DFT results

TlIn2GaTe4 (I222) by r2SCAN+rVV10 -> lowest antisite pair formation energy -0.01 eV
rock-salt HfC (Fm-3m), (100) face by r2SCAN (remark: on (100), with the saddle 0.41 eV below the gas) -> r2SCAN H2O(g) dissociative chemisorption barrier 0.00 eV
BaAgTeF (P4/nmm), (102) face by r2SCAN+rVV10 -> surface energy per unit area 0.51 J/m^2
V2FeB2 (P4/mbm), (201) surface by r2SCAN -> electron work function 4.67 eV
MgIn2GeN4 (I-42m), (112) face by r2SCAN+rVV10 (remark: may be polar) -> surface energy per unit area 2.33 J/m^2
YMnCo3B (P6/mmm) by r2SCAN -> bulk modulus B 133 GPa
GdPtZn2 (Cmcm) by r2SCAN -> bulk modulus B 97 GPa
ZnZrN2 (Pna21), neutral Zn vacancy by r2SCAN -> vacancy-induced change in total magnetic moment 2 μ_B
Mg3HgTe4 (P-43m), Ag on Mg's site by r2SCAN+rVV10, against HSE06's band edges -> defect acceptor level above the valence band edge 0.68 eV, distance of the deepest charge transition level from the closer band edge 0.68 eV, defect-related photoluminescence (PL) peak energy 1.12 eV, classical capture barrier 1.63 eV
Ba24Mn7GeO40 (I-4m2) by r2SCAN+U -> calculated density 5.85 g/cm3, energy relative to the most stable decomposition products 45 meV per atom
Hg3Cd8WSe12 (P1) by r2SCAN+rVV10 -> max. atomic moment 1.80 μ_B, magnetization 0.00 T, abs((N_↑ − N_↓)/(N_↑ + N_↓)) at EF 0.00 %, energetic preference for ferromagnetism over the lowest-lying alternative ordering -28 meV per magnetic atom
Ca2Rh3Ga9 (C2/c) by r2SCAN -> calculated density 7.20 g/cm3, energy relative to the most stable decomposition products -34 meV per atom, cohesive energy of the solid 3.94 eV atom⁻¹, DOS at EF 0.35 per eV per atom